Calculated properties

Task: estimate the HSE06 on r²SCAN geometries result for a Ga atom (bonded to 5 O; 3.53 Å from the defect) at an O vacancy holding one H (charge -1; as H on metal; the missing O was bonded to 1 Ga and 3 Zn; nearest metals Zn at 2.0 Å, Ga at 2.0 Å, In at 2.1 Å, Zn at 2.8 Å and Ga at 2.9 Å) in amorphous InGaZnO4 cooled from the melt at 3 K/ps (remark: such values missed their lab check; a learned potential made the glass; metals trap two of the electrons, and in HSE06 such forms are almost never as stable as charge +1).
Answer: quadrupole coupling C_Q of ⁷¹Ga -20.5 MHz

Q: What does r²SCAN with semicore states give for a Ga atom (bonded to 5 O at 1.82 to 2.23 Å) in am-Ga2O3 (non-defective cell, melt-quench realization 3) (remark: such values missed their lab check; a learned potential made the glass)?
A: The quadrupole coupling C_Q of ⁷¹Ga is -22.0 MHz.